First-principles data

We ran HSE06 on r²SCAN+rVV10 geometries on polar orthorhombic (Pca21) Hf0.5Zr0.5O2 with La on 6.25% of the cation sites, Ga on 6.25% of the cation sites and compensating vacancies on 3.12% of the O sites (stress-free, one quasi-random Hf14Zr14La2Ga2O62 cell, uniform polarization reversal through the tetragonal structure) (remark: not checked against measurements; the tetragonal structure is distorted; the reversed state isn't stable) and found that its activation energy to reach the tetragonal phase is 19.8 meV per formula unit.